First-principles data

[PET-MAD-S 1.6 (machine-learned potential)] Ba2Mg [I4/mmm]: ΔE_f = -0.04 eV/atom
[PBEsol+SOC] tetragonal Ga2ZnAuLa [I-4m2, #119], in the unit cell of LaCuZnGa2: density of states within about 0.2 eV of the Fermi energy = 0.359 states/eV per atom
[DFT-PBEsol] orthorhombic Ga3La2C [Imm2, #44] (remark: without LO-TO splitting): maximum zone-center phonon frequency (no LO-TO splitting) = 505 cm^-1
[MACE-MPA-0 (machine-learned potential)] Cs2TlTaSe4 [I-42m]: ΔE_f = -0.98 eV/atom
[DFT (r2SCAN)] LaZrNi4Ga2 [P-6m2]: average volume per atom = 16.2 Å³ per atom
[hybrid DFT (HSE06)] BAl2N3 [Cc], +2% biaxial strain in the (100) plane: computed energy band gap = 4.15 eV
[DFT (r2SCAN)] Zr6Al3CN2 [C2/m]: computed energy band gap = 0.00 eV
[DFT (r2SCAN)] Al7P2As3Bi2 [R3m]: lowest Γ-point phonon frequency excluding acoustic modes (imaginary reported as negative) = 28.65 cm^-1
[DFT (r2SCAN)] tetragonal AgCs2I [P4/mmm, #123]: average volume per atom = 47.1 Å³ per atom
[PET-OMAD-S (machine-learned potential)] ZnBr3 [C2], on the lattice of CdBr3: lowest Γ-point phonon frequency excluding acoustic modes (imaginary reported as negative) = 24.97 cm^-1
[HLE16] monoclinic GaAgCaTe3 [Cm, #8]: computed energy band gap = 0.94 eV
[DFT-PBEsol] orthorhombic MoMnTi [Imma, #74]: ΔE_f = -0.11 eV/atom